First-principles data

Calculations on Pd2 Pt1 Se6 in R-3 with r2SCAN meta-GGA yield a density of states within about 0.4 eV of the Fermi energy of 0.346 states/eV per atom.
With DFT-LDA, we obtain for Ni4Sn5Ge3 in P-43m (+1.6% uniaxial strain along [001]) (remark: doubtful) a density of states within about 0.4 eV of the Fermi energy of 0.360 states/eV per atom.
Calculations on Al2 Co1 in Fm-3m with DFT-LDA yield a density of states within about 0.4 eV of the Fermi energy of 0.575 states/eV per atom.
With r2SCAN meta-GGA, we obtain for Cu6 In2 Rh3 Sn1 in C2/m a density of states within about 0.4 eV of the Fermi energy of 0.292 states/eV per atom, a maximum phonon frequency at Γ (simulation cell) of 236.1 cm-1 and an enthalpy of mixing ΔH_mix from the P4/mmm end members RhCu₂In and RhCu₂Sn of -8.718 meV atom⁻¹.
With r2SCAN meta-GGA, we obtain for N2 Sc3 in C2/m a density of states within about 0.4 eV of the Fermi energy of 0.365 states/eV per atom.
Calculations on Cu4SnPbTe6 in Cm with r²SCAN+rVV10 yield a density of states within about 0.4 eV of the Fermi energy of 0.350 states/eV per atom.
With HSE06 hybrid DFT, we obtain for Al2 Rh2 Y1 in Fmmm a density of states within about 0.4 eV of the Fermi energy of 0.397 states/eV per atom and a maximum phonon frequency at Γ (simulation cell) of 383.4 cm-1.
With SCAN, we obtain for Hf3 Pd2 Ti1 in P4mm a density of states within about 0.4 eV of the Fermi energy of 0.656 states/eV per atom.